Computed values

Q: What does PBEsol ΔSCF on r2SCAN+rVV10 geometries give for a surface Al atom (bonded to 3 O, and to Cl of the adsorbate; 0.2 Å below the adsorbate-free surface's top heavy atom) beside intact adsorbed ZrCl4 on bare non-crystalline Al2O3 (adsorbate coverage of 0.90 per nm²) (remark: its lab check passed, but had no case like this; one small patch, and a learned potential made the glass; its calibration, in a metal, may not carry over; at best metastable, as a reacted form is lower)?
A: The BE(Al 2p3/2) relative to E_vac of the surface prior to adsorption (single-line experimental calibration) is 79.83 eV.

Q: What does HSE06 ΔSCF on r2SCAN+rVV10 geometries give for a surface Al atom (bonded to 3 N, and to Co of the adsorbate; 0.1 Å above the adsorbate-free surface's top heavy atom) beside reacted dicobalt hexacarbonyl tert-butylacetylene (rearranged) on bare AlN(10-10) (coverage 0.59 per nm²) (remark: its lab check passed, but had no case like this; its calibration, in a metal, may not carry over; other products may be lower)?
A: The BE(Al 2p3/2) relative to E_vac of the surface prior to adsorption (single-line experimental calibration) is 78.53 eV.

Task: estimate the HSE06 ΔSCF on r2SCAN+rVV10 geometries result for an Al atom (bonded to 2 C and Cl, and to O of the surface) of intact adsorbed AlMe2Cl on amorphous HfO2 surface with F at an areal density of 6.7 atoms/nm² (adsorbate coverage of 0.84 per nm²) (remark: its lab check passed, but had no case like this; one small patch, and a learned potential made the glass; the surface is metastable, as it has a lower form; its calibration, in a metal, may not carry over).
Answer: BE(Al 2p3/2) relative to E_vac of the surface prior to adsorption (single-line experimental calibration) 78.81 eV

Task: estimate the PBEsol ΔSCF on r2SCAN+rVV10 geometries result for a surface Al atom (bonded to 6 Al, and to N of the adsorbate; 0.6 Å above the adsorbate-free surface's top heavy atom; one of 2 alike) beside intact adsorbed Sn(NMe2)4 on clean Al(111) surface (adsorbate coverage of 0.91 per nm²) (remark: its lab check passed, but had no case like this; partly dissociated, with a bond stretched by over 18%; at best metastable, as a reacted form is lower).
Answer: Al 2p3/2 core-level binding energy (CLBE, Fermi-level reference, aligned to one measured peak) 72.81 eV and aluminum 2p3/2 core-electron binding energy shift (ΔCEBE) from the same level in the substrate 0.17 eV